Calculated properties

DFT-r2SCAN run on vacant N site near the boundary between Si3N4 and GaN(1-100), 3.5 Å into the amorphous Si3N4 from interface 2, at a site bonded to 3 Si (remark: one site in one model; a metastable level in HSE06; the defect moves or rebonds away from this site; the same calculation in HSE06 missed its lab check) finished: transition level above valence band of GaN (0/-1) = 2.31 eV
DFT-HSE06 run on alpha-alumina [R-3c], Rh interstitial, charge +2, spin 1/2, about Ci symmetry, nucleus: O with 4 Al at 1.88 to 2.08 Å and 1 Rh at 2.16 Å, 2.16 Å from the atom with the most spin, mean of 2 alike finished: isotropic ¹⁷O hyperfine coupling a = -84.1 MHz, axial ¹⁷O hyperfine coupling b (A∥ = a + 2b) = -21.0 MHz, quadrupole coupling eQVzz/h of ¹⁷O = 1.92 MHz, field-gradient asymmetry η = 0.15, net spin on the atom (in its Voronoi cell) = 0.120 electrons, net s spin on the atom (in its PAW sphere) = 0.010 electrons
HSE06 on r²SCAN geometries run on In-Ga-Zn oxide (amorphous, 1:1:4 metal atomic ratio), Zn atom (neighbours O at 1.90, 1.95, 2.01 and 2.06 Å; nearest metal Zn at 2.81 Å; 4.79 Å from the defect) at an O vacancy holding one H (charge 0; as H on metal; the missing O was bonded to 1 In and 2 Zn; nearest metals Zn at 1.6 Å, In at 2.1 Å, In at 2.5 Å, Ga at 3.0 Å and Zn at 3.0 Å) (remark: not checked against measurements; a learned potential made the glass; the isotropic part lacks core polarization; this form is never the stable one in HSE06) finished: isotropic ⁶⁷Zn hyperfine coupling = 12.3 MHz, principal ⁶⁷Zn hyperfine value (smallest in size) = 11.7 MHz, principal ⁶⁷Zn hyperfine value (middle in size) = 11.8 MHz, principal ⁶⁷Zn hyperfine value (largest in size) = 13.5 MHz
PBEsol on HSE06 geometries run on wurtzite aluminum nitride, pair made of a Ti dopant on an Al site and an O dopant on a N site, charge -1, spin 3/2, about C1 symmetry, nucleus: Al with 3 N at 1.90 to 1.95 Å and 1 O at 1.91 Å, 2.85 Å from the atom with the most spin finished: quadrupole coupling eQVzz/h of ²⁷Al = 6.03 MHz, net spin on the atom (in its Voronoi cell) = 0.189 electrons
DFT-r2SCAN run on amorphous Ga-Zn-O with Ga:Zn = 5:1, O atom (bonded to 2 Ga and 1 Zn; 3.02 Å from the defect) at interstitial H (charge +1; as a hydroxyl; nearest metals Ga at 2.3 Å, Ga at 2.4 Å, Ga at 2.6 Å, Zn at 2.6 Å and Ga at 3.1 Å) (remark: such values missed their lab check; a learned potential made the glass; the sign means little, as η is near 1) finished: quadrupole coupling C_Q of ¹⁷O = 5.12 MHz, field-gradient asymmetry η = 0.92
r²SCAN on HSE06 geometries run on m-hafnium oxide, pair made of an O-site vacancy and a Sr dopant on a Hf site, charge +1, spin 1/2, on the O site with 3 Hf at a mean 2.08 Å, about C1 symmetry, nucleus: O with 3 Hf at 2.04 to 2.20 Å, 2.97 Å from the atom with the most spin (remark: this charge is never the stable one; in a test radical the isotropic part was over 25% off the all-electron value) finished: isotropic ¹⁷O hyperfine coupling a = -4.10 MHz, axial ¹⁷O hyperfine coupling b (A∥ = a + 2b) = -4.36 MHz
r²SCAN on HSE06 geometries run on diamond-cubic germanium, Sb–vacancy pair, at the measured lattice, charge -2, spin 1/2, about Cs symmetry, nucleus: Ge with 4 Ge at 2.46 to 2.53 Å, 2.53 Å from the atom with the most spin, mean of 2 alike (remark: probably depends on the cell's size; the isotropic part lacks core polarization) finished: isotropic ⁷³Ge hyperfine coupling a = -21.7 MHz, axial ⁷³Ge hyperfine coupling b (A∥ = a + 2b) = -3.18 MHz
PBEsol on HSE06 geometries run on wurtzite gallium nitride [P63mc], pair made of a Ga-site vacancy and a Mn dopant on a Ga site, charge 0, spin 5/2, about Cs symmetry, nucleus: Ga with 4 N at 1.92 to 1.95 Å, 5.54 Å from the atom with the most spin, mean of 2 alike (remark: may be spin-contaminated; not a gapped ground state in this method) finished: quadrupole coupling eQVzz/h of ⁶⁹Ga = 10.6 MHz, net spin on the atom (in its Voronoi cell) = -0.002 electrons
LAK on r²SCAN geometries run on amorphous In-Zn-O with In:Zn = 1:3, O atom (bonded to 1 In and 3 Zn; 3.86 Å from the defect) at interstitial H (charge +1; as a hydroxyl; nearest metals Zn at 2.4 Å, Zn at 2.5 Å, In at 2.6 Å, In at 2.7 Å and In at 2.7 Å) (remark: such values missed their lab check; a learned potential made the glass) finished: quadrupole coupling C_Q of ¹⁷O = 2.02 MHz
r²SCAN molecular dynamics run on H/W(110) at a coverage of 3.5 atoms/nm², recoil ejection of W from the surface, kick along the outward normal to the W atom, which has 10 W-W and 1 W-H bonds to the surface and lies 1.06 Å below the highest atom, 0.85 nm² cell at 0 K, one trajectory after a recoil of 11.21 eV finished: force pulling the W back (at 16.19 fs) = 3.55 eV/Å, force pulling the W back (at 31.59 fs) = 3.15 eV/Å, force pulling the W back (at 49.19 fs) = 3.91 eV/Å, force pulling the W back (at 68.99 fs) = 3.55 eV/Å, force pulling the W back (at 94.83 fs) = 2.64 eV/Å, force pulling the W back (at 124.83 fs) = 1.87 eV/Å
LAK with a full core hole on r²SCAN geometries run on amorphous In-Zn-O with In:Zn = 2:1, O atom (neighbours In at 2.14 Å (which has 6 O), In at 2.14 Å (6 O), In at 2.16 Å (6 O), In at 2.26 Å (6 O)), defect-free, quenched sample 8, 1 eV broadening, energy scale calibrated to ZnO's measured peak (remark: such values missed their lab check; a learned potential made the glass) finished: onset of the O K-edge absorption (where the cross-section reaches 0.25 Mb) = 531.66 eV, centroid of the O K-edge absorption (over 528 to 548 eV) = 538.27 eV, peak energy of the O K-edge absorption (1st of 2 peaks) = 533.3 eV, peak energy of the O K-edge absorption (2nd of 2 peaks) = 539.0 eV
r²SCAN ΔSCF on HSE06 geometries run on a-Al2O3 on a-InGaZnO4, Al atom (bonded to 4 O at 1.76 to 1.83 Å; 2.7 Å from the defect's centre; 1.7 Å into the amorphous Al2O3 from the interface) at an O vacancy with added N (charge +4; spin moment 1 μB; 0.4 Å into the amorphous Al2O3 from the interface) in a stack (remark: atoms' shifts narrowly missed their lab check; one small model of the interface; the mean of any spin-split line; includes a wider rearrangement of the stack; an unsure alignment; atoms move off their sites; the passivant doesn't stay bonded at the defect; the frozen core made Al's shifts 12% off in test molecules) finished: core-level Al 2p binding-energy shift (relative to the mean line inside the amorphous Al2O3 without the defect) = 1.76 eV
DFT-HSE06 run on Si on Al's site near the interface of amorphous Al2O3 on amorphous InGa3Zn2O8, 1.9 Å into the amorphous Al2O3 from interface 2, at a site bonded to 4 O, Fermi level at the VBM of amorphous InGa3Zn2O8, against Si and fcc Al (remark: one site in one model; a hybrid's energy for a metal is a doubtful reference; not checked against measurements) finished: formation energy (charge +1) = -2.30 eV
LAK on r²SCAN geometries run on In-Ga-Zn oxide (amorphous, 2:1:3 metal atomic ratio), O atom (bonded to 3 In and 1 Ga at 1.89 to 2.43 Å), defect-free, quenched sample 4 (remark: such values missed their lab check; a learned potential made the glass) finished: quadrupole coupling C_Q of ¹⁷O = 3.25 MHz
r²SCAN on r²SCAN+rVV10 geometries run on InP(110) (clean surface), surface In atom (bonded to 3 P, and to N of the adsorbate; 2.4 Å below the adsorbate-free surface's top heavy atom) beside reacted NF3 (split into N (on In and P), 2 × F (on P) and F (on In)), coverage 0.68 per nm² (remark: other products may be lower) finished: Bader charge of In (ground state) = 1.08 e, Bader charge of In (with the core hole, counting its charge) = 1.26 e
DFT-HSE06 run on HfZrO4 (HZO) [Pc], pair made of a Si dopant on a Hf site and a F dopant on an O site, polar orthorhombic phase, Hf and Zr in alternate (001) planes, charge 0, spin 1/2, on the O site with 2 Hf and 1 Zr at a mean 2.11 Å, about C1 symmetry, nucleus: Zr with 7 O at 2.10 to 2.29 Å, 3.3 Å from the atom with the most spin (remark: this charge is never the stable one) finished: quadrupole coupling eQVzz/h of ⁹¹Zr = 18.7 MHz, field-gradient asymmetry η = 0.17, net spin on the atom (in its Voronoi cell) = 0.008 electrons, net s spin on the atom (in its PAW sphere) = 0.002 electrons, net d spin on the atom (in its PAW sphere) = 0.006 electrons
DD-RSH-CAM run on hexagonal lanthanum oxide [P-3m1], In dopant on a La site (remark: r2SCAN misplaces the host's 4f levels; the carriers may be the host's own; a charge may not be stable; the host's gap may be too wide) finished: transition level above valence band (+2/0) = 1.98 eV, transition level below conduction band (+2/0) = 4.25 eV
DFT-PBEsol run on isolated Au(ads) at step B (triangular microfacet) of Ir(111) (remark: the same calculation in r2SCAN+rVV10 missed its lab check on metal adatoms) finished: adsorption energy at the step's foot, from the free atom (negative if bound) = -4.067 eV
optB88-vdW//rev-vdW-DF2 run on the reaction MoO2(acac)2* → MoO(acac)2* + O* on Mo(111), acac: acetylacetonate (remark: this method puts whole depositions too far uphill) finished: reaction energy (each species adsorbed separately) = -0.79 eV
DFT-r2SCAN run on BAs (F-43m) with a substitutional sulfur concentration of 2.3×10²¹ cm⁻³ (6.25% of the arsenic sublattice), periodic array of neutral dopants, at the undoped r2SCAN lattice, no spin-orbit coupling (remark: not checked against measurements) finished: dopant scattering potential for electrons (rms matrix element times cell volume, between states 1.31 Å⁻¹ apart and 0.22 eV from the band edge) = 18 eV Å³
ωB97X-D3(BJ) run on gaseous Zr(NMe2)3(O2CH), name: tris(dimethylamido)(formato)zirconium finished: shortest Zr-N distance (center to ligand) = 2.015 Å, longest Zr-N distance (center to ligand) = 2.034 Å, shortest Zr-O distance (center to ligand) = 2.279 Å, longest Zr-O distance (center to ligand) = 2.344 Å, smallest N-Zr-N angle = 102 degrees, largest N-Zr-N angle = 110 degrees
r²SCAN+rVV10//rev-vdW-DF2 run on the reaction Al(N(CH3)2)(Cp)* → Al(N(CH3)2)* + (Cp)* on Al-terminated Ni2Al3(10-11) (remark: the same calculation in rev-vdW-DF2 missed its lab check) finished: activation barrier from the adsorbed reactant = 0.70 eV
r²SCAN+rVV10 on rev-vdW-DF2 geometries run on bare (100)-oriented TiC surface, ordered monolayer of the amine C4H11N (R-NH2 → RNH2*, R = butyl), 5.36 molecules per nm², 1 per cell (remark: this kind of calculation missed its lab check; such changes were mostly too negative) finished: change in work function on coating = -2.64 eV
r²SCAN+rVV10 run on Si4O5N2 glass, reaction Si-N + HCl → Si-Cl + H-N of one molecule with one Si-N bond, at one 1.73 Å bond picked as typical, with the attacked Si bonded to 2 O and 2 N, and the leaving N to 3 Si at angles of 107° and 129° to the bond (remark: a learned potential made the glass; the attacked bond doesn't fully break) finished: calculated gap of the cell at Γ (at the transition state) = 4.13 eV, calculated gap of the cell at Γ (in the product) = 4.42 eV
ωB97M-V/C-PCM//B3LYP-D4 run on the aqueous cleavage of the Si-O bond of Si(OSiH3)(OH)2-OSiH3 (a cluster model of SiO2) by F⁻, 2 further explicit waters, etchant at 1 mol/L, associative path (remark: this method missed its lab check; the change with temperature is unreliable) finished: log10 of the Eyring rate per bond in s⁻¹ (80 °C, 1 mol/L of etchant) = 4.6
ωB97M-V/SMD//B3LYP-D4 run on aqueous-phase Si–O bond rupture by H2F3⁻ in a strained SiO2 model (Si(OH)2-O unit of the Si(OH)2O(SiH2O) ring), 3 further explicit waters, etchant at 1 mol/L, associative path (remark: this method missed its lab check) finished: Gibbs energy barrier at 25 °C (largest rise from the reactants or any minimum reached first) = 23.2 kJ/mol, log10 of the Eyring rate per bond in s⁻¹ (25 °C, 1 mol/L of etchant) = 8.7, log10 of the second-order Eyring rate constant per bond in L mol⁻¹ s⁻¹ (25 °C, dilute limit) = 8.7
r²SCAN-D4/SMD//B3LYP-D4 with 12 explicit outer waters run on [Te(C6H5O7)(OH)4]⁻ = [TeO(C6H5O7)(OH)3]²⁻ + H⁺ (aqueous), ligand, in any protonation state: citrate (remark: the same calculation in ωB97M-V/SMD missed its lab check; the method's mean absolute error on like measurements is 2.6 log units) finished: pKa at 25 °C = 2.7
r²SCAN+rVV10 on rescaled rev-vdW-DF2 geometries run on Ir in place of one Rh atom 4.3 Å below the Rh(111) surface (remark: the same calculation in rev-vdW-DF2 missed its lab check on pure metals; the slab may have a lower magnetic state) finished: substitution energy (Ir taken from solid Ir, Rh returned to solid Rh) = -0.08 eV
DFT-r2SCAN run on cubic scandium oxide, Zn hopping between interstitial positions, path: the lowest for long-range travel, charge +2 (remark: not checked against measurements) finished: migration barrier = 0.76 eV, migration volume (positive if pressure raises the barrier) = 5.3 Å³, slope of the migration barrier with tensile biaxial strain in the (001) plane (minimum over orientations) = -98 meV/%, slope of the migration barrier with tensile biaxial strain in the (001) plane (maximum over orientations) = -38 meV/%, slope of the migration barrier with tensile strain under uniaxial stress along [110] (minimum over orientations) = -82 meV/%, slope of the migration barrier with tensile strain under uniaxial stress along [110] (maximum over orientations) = 39 meV/%
HISS run on regular Al–Sn bond near the a-Al2O3/SnO(001) interface, 0.7 Å into the SnO from interface 1, total charge +1, reaction: Al-H-Sn → Al-Sn + H on a nearby anion (remark: one path at one site in one model; not checked against measurements) finished: forward barrier = 0.65 eV, reverse barrier = 1.80 eV, reaction energy (final less initial state) = -1.14 eV
DFT-r2SCAN run on rutile germanium dioxide [P42/mnm], Au dopant on a Ge site, in its lowest form at each charge (remark: not checked against measurements) finished: relaxation volume (charge +1, Fermi level at the valence band top) = 6.1 Å³, relaxation volume (charge +1, Fermi level at the conduction band bottom) = 14.3 Å³, slope of the formation energy with tensile biaxial strain in the (001) plane (charge +1, Fermi level at the valence band top) = -69 meV/%, slope of the formation energy with tensile strain under uniaxial stress along [100] (charge +1, Fermi level at the valence band top) = -18 meV/%
r²SCAN + T-matrix run on alpha-gallium oxide, Zn dopant on a Ga site, charge +1, 2 unpaired electrons (remark: not checked against measurements; the defect's scattering is probably a little low; a charged defect's resonance can depend on the cell's size; leaves out scattering by the defect's spin or reorientation; the change in the bonds probably reaches beyond the atoms calculated; sensitive to a small gap between the defect's levels) finished: lowest resonant phonon-scattering frequency (sharp or broad, from the scattering phase shifts) = 4.2 THz